Within HSE06, MnSe$_5$ [P2/m, no. 10] is found to have a computed direct band gap of 0.62 eV.

Within HSE06, BaV6Se8 [R-3] is found to have a computed direct band gap of 0.94 eV.

Within HSE06, Tl$_2$PmTbSe$_4$ [P2/m, no. 10] (remark: 4f levels left out) is found to have a computed direct band gap of 1.75 eV, a computed energy gap including spin-orbit interaction of 1.58 eV and a computed smallest direct gap including spin–orbit coupling (SOC) of 1.71 eV.

Within HSE06, NiSnCl$_6$ (nickel hexachlorostannate) [P$\bar{3}$1c, no. 163] is found to have a computed direct band gap of 4.18 eV and a computed energy gap including spin-orbit interaction of 4.17 eV.

Fe$_2$(PO$_4$)Cl [C2/c, no. 15] was studied in HSE06, where its computed direct band gap equals 3.64 eV.

Within HSE06, LiTl3S2 [C2/m] is found to have a computed direct band gap of 2.03 eV, a computed energy gap including spin-orbit interaction of 1.43 eV and a computed smallest direct gap including spin–orbit coupling (SOC) of 1.94 eV.

Within r²SCAN+rVV10, C$_{16}$H$_{16}$N$_2$ [P2$_1$/c, no. 14] is found to have a computed direct band gap of 2.45 eV.

Na$_3$AuIn$_3$O$_8$ [C2/m, no. 12] was studied in HSE06, where its computed direct band gap equals 2.11 eV and its computed energy gap including spin-orbit interaction equals 1.70 eV.

Within r2SCAN, MgGaBO$_4$ [Cmcm, no. 63] is found to have a computed direct band gap of 3.81 eV.

Within HSE06, CuGa$_3$P$_2$Se$_2$ [P$\bar{4}$m2, no. 115] is found to have a computed direct band gap of 1.57 eV and a computed energy gap including spin-orbit interaction of 1.55 eV.

RbTmGeTe3 [P21/m] was studied in HSE06 (remark: 4f levels left out), where its computed direct band gap equals 1.28 eV.

AlTi$_4$S$_8$ [F$\bar{4}$3m, no. 216] was studied in HSE06, where its computed direct band gap equals 1.04 eV.